DFT results

CdMe2 adsorbed on α-cristobalite SiO2(101) with 4.9 single silanols per nm², coverage 0.61 per nm², intact
functional: r2SCAN+rVV10
surface distortion energy: 0.10 eV
deformation energy of the adsorbate: 0.06 eV
adsorbate-surface interaction energy relative to the deformed fragments: -0.76 eV
non-local van der Waals contribution to the adsorption energy: -0.23 eV